Formula, System, Functional, Remark, Quadrupole coupling C_Q of ¹¹⁵In [MHz]
InGaZnO4 in the amorphous state, "In atom (bonded to 5 O; 3.89 Å from the defect) at an O vacancy holding one H (charge -1; as H on metal; the missing O was bonded to 1 In, 2 Ga and 1 Zn; nearest metals Ga at 1.8 Å, Ga at 2.1 Å, In at 2.3 Å, Zn at 2.4 Å and In at 3.7 Å)", HSE06 on r2SCAN geometries, "such values missed their lab check, which had only other elements; a learned potential made the glass; metals trap two of the electrons, and in HSE06 such forms are almost never as stable as charge +1", -322